Simulation summary

When LaAcI2 (space group P-3m1) is calculated with r2SCAN, the mass density is 7.21 g/cm³, the formation energy ΔEcp relative to the most competing phases is 23 meV per atom, the E_coh is 3.72 eV atom⁻¹ and the DOS at the Fermi level is 0.42 per eV per atom.

When CaY3ScSi3 (space group P-6c2, hexagonal) is calculated with r2SCAN, the mass density is 3.79 g/cm³, the E_coh is 4.80 eV atom⁻¹ and the DOS at the Fermi level is 0.174 per eV per atom.

When LuAu4 (space group I4/m, tetragonal) is calculated with r2SCAN, the mass density is 17.25 g/cm³, the formation energy ΔEcp relative to the most competing phases is -27 meV per atom, the E_coh is 4.22 eV atom⁻¹ and the DOS at the Fermi level is 0.27 per eV per atom.

We ran HSE06 on LiCoF4 (space group Cmmm, orthorhombic) and found that its mass density is 3.66 g/cm³.

We ran r2SCAN on BeRh2SiO6 (space group P-6m2, hexagonal) and found that its mass density is 6.00 g/cm³ and its E_coh is 5.21 eV atom⁻¹.

We ran r2SCAN on LaMgPb (space group I4/mmm, tetragonal) and found that its mass density is 6.86 g/cm³, its formation energy ΔEcp relative to the most competing phases is -59 meV per atom and its DOS at the Fermi level is 0.44 per eV per atom.

When Ca3Au3SnAs2 (space group P-62m, hexagonal) is calculated with r2SCAN, the mass density is 8.24 g/cm³, the formation energy ΔEcp relative to the most competing phases is 42 meV per atom, the E_coh is 3.72 eV atom⁻¹ and the DOS at the Fermi level is 0.19 per eV per atom.

When SmOI (space group R-3m, rhombohedral) is calculated with r2SCAN+rVV10, the mass density is 6.57 g/cm³ and the formation energy ΔEcp relative to the most competing phases is 99 meV per atom.

When LiBiOS (space group P4/nmm, tetragonal) is calculated with r2SCAN+rVV10, the mass density is 6.10 g/cm³, the formation energy ΔEcp relative to the most competing phases is 45 meV per atom and the E_coh is 3.77 eV atom⁻¹.

We ran r2SCAN+rVV10 on SrPbCl4 (space group Pmn21, orthorhombic) and found that its mass density is 4.73 g/cm³, its formation energy ΔEcp relative to the most competing phases is -1 meV per atom and its E_coh is 3.91 eV atom⁻¹.

When TiPN3 (space group C2/c, monoclinic) is calculated with r2SCAN, the mass density is 3.83 g/cm³, the formation energy ΔEcp relative to the most competing phases is -94 meV per atom and the E_coh is 5.58 eV atom⁻¹.

We ran r2SCAN+rVV10 on PtTe (space group R-3m, rhombohedral) and found that its mass density is 11.62 g/cm³, its formation energy ΔEcp relative to the most competing phases is -6 meV per atom, its E_coh is 4.64 eV atom⁻¹ and its DOS at the Fermi level is 0.46 per eV per atom.